DFT results

* Mg<sub>3</sub>Hf<sub>4</sub>Zr<sub>2</sub> in P-1, No. 2: LDA (remark: doubtful: it includes the strain energy of another functional's geometry) energy of mixing from MgZr2 and MgHf2 in the R-3m structure 3.022 meV/atom